ordered Sn<sub>0.5</sub>Si<sub>0.5</sub>Sb (P4/mmm); GGA-PBE (remark: doubtful: it includes the strain energy of another functional's geometry); E<sub>f</sub> 0.43 eV atom⁻¹
ZrTiO4 (I-4m2), +1% biaxial strain in the (001) plane; GGA-PBEsol; energy difference ΔE with respect to the unstrained lattice 1.986 meV atom⁻¹; ⟨σ<sub>∥</sub>⟩ (tension positive) 2.631 GPa
ordered In<sub>0.5</sub>Al<sub>0.5</sub>N (P3m1), lattice parameters set to InGaN<sub>2</sub> values; GGA-PBEsol; computed band gap E<sub>g</sub> 0.57 eV; vs lab value: In0.5Al0.5N (alloy, wurtzite, P63mc): optical gap 2.56 eV (film, sputtered on sapphire, degenerate n-type 10^20-10^21 cm-3, Burstein-Moss shifted)
Al1 Co1 Ru1 (I4mm); LDA; electronic density of states near the Fermi level (within about 0.2 eV) 1.056 states/eV per atom; average v<sub>F</sub> 2.333 10⁵ m/s; spin polarization near the Fermi level -4.26 %; largest on-site spin moment 1.276 Bohr magnetons
ordered Mo<sub>0.5</sub>W<sub>0.5</sub>S<sub>2</sub>, 2D sheet, +4.5% in-plane uniaxial strain perpendicular to the shortest lattice vector, other dimensions fixed; PET-OMAD-S+D3(BJ) (machine-learned potential); energy difference ΔE with respect to the unstrained lattice 22.72 meV atom⁻¹; uniaxial stress (tension positive) 5.640 N/m
ordered In<sub>0.5</sub>Al<sub>0.5</sub>P (P-6m2); PBE+D3(BJ) (remark: doubtful: it includes the strain energy of another functional's geometry); E<sub>f</sub> -0.07 eV atom⁻¹
CdZnSSe (P3m1), +3% biaxial strain in the (11-20) plane, other dimensions held; r²SCAN; average nearest-neighbor distance ⟨d<sub>NN</sub>⟩ 2.487 angstrom; distance from cadmium to the closest atom in its first coordination shell 2.567 angstrom; d<sub>max</sub> from Cd to its first coordination shell 2.712 angstrom
Al1 Co1 Mn1 Ni1 (P4mm), +2.25% [110]/[001] shear strain; GGA-PBEsol; electronic density of states near the Fermi level (within about 0.2 eV) 0.511 states/eV per atom; spin polarization near the Fermi level 35.00 %; largest on-site spin moment 3.026 Bohr magnetons; energy difference ΔE with respect to the unstrained lattice 2.481 meV atom⁻¹; τ 3.064 GPa
Cu4OsN4 (P-43m); GGA-PBE (remark: doubtful: it includes the strain energy of another functional's geometry); E<sub>f</sub> 0.68 eV atom⁻¹
InGa2AlSe6 (Cm); GGA-PBEsol; volume per atom 23.5 Å³/atom
O3 W1 (P-42<sub>1</sub>m); HSE06@PBE; computed band gap E<sub>g</sub> 2.79 eV; vs lab value: O3 W1 (P21/c): band gap 2.6 eV (n-type)
Al5BN6 (P3m1); r²SCAN+rVV10; CBM effective mass 0.36 m_0